First-principles data

Calculations on atomic S on the ferromagnetic Co(0001) surface (2.1 S atoms/nm², most stable site) with rev-vdW-DF2 yield a largest displacement of a host atom of 0.06 Å and a strain energy of the host lattice of 0.05 eV.
With DFT-r2SCAN, we obtain for titanium trialuminide (TiAl3) (space group I4/mmm) (D0₂₂-type, [110] shear on (001), only the resolved shear stress nonzero) (remark: past the first instability in r2SCAN) a shortest Ti-Al distance (among the unstrained crystal's neighbours, at the highest stress) of 2.7 Å, a longest Ti-Al distance (among the unstrained crystal's neighbours, at the highest stress) of 3.20 Å, a shortest Al-Al distance (among the unstrained crystal's neighbours, at the highest stress) of 2.65 Å and a longest Al-Al distance (among the unstrained crystal's neighbours, at the highest stress) of 3.18 Å.